Simulation summary

When ordered K0.8Na0.2Cl (R-3m, no. 166) is calculated with r2SCAN+rVV10, the E_form is -2.2 eV per atom. When cobalt(II) chromate (CoCrO4) (Cmcm, no. 63) is calculated with HSE06, the E_form is -1.5 eV per atom. We ran r2SCAN+rVV10 on Ba3SnN (P63/mmc) and found that its E_form is -0.8 eV per atom. When Cd4Te2SeS (I-4, no. 82) is calculated with r2SCAN, the E_form is -0.7 eV per atom. When Hf2CuN (Cmcm, no. 63) is calculated with r2SCAN, the E_form is -1.0 eV per atom. When Ca3InN (Pm-3m, no. 221) is calculated with r2SCAN, the E_form is -0.8 eV per atom. We ran r2SCAN+rVV10 on Sr5Bi2Se2S6 (P-3m1, no. 164) and found that its E_form is -1.8 eV per atom. When LiCaFeN2 (P21/c, no. 14) is calculated with r2SCAN, the E_form is -0.8 eV per atom.